{"formula": "non-crystalline InGaZnO4", "case": "O atom (bonded to 2 In and 1 Ga; 3.39 Å from the defect) at interstitial H (charge -1; as H on metal; nearest metals In at 2.1 Å, In at 2.1 Å, Zn at 2.7 Å, Ga at 2.7 Å and In at 2.7 Å)", "xc": "r²SCAN", "remark": "such values missed their lab check; a learned potential made the glass; usually not the lowest form at this charge", "¹⁷O quadrupole coupling C_Q (eQV_zz/h) [MHz]": -4.02, "quadrupolar asymmetry": 0.77}